{"formula": "interstitial C at the Σ5 (310)[001] symmetric tilt grain boundary in fluorite CoSi2", "case": "1.12 solute atoms per nm²", "xc": "r2SCAN meta-GGA", "remark": "not checked against measurements; a lower structure may exist", "segregation energy at the most favourable site relative to the corresponding bulk CoSi2 site, negative if bound [eV]": -1.77}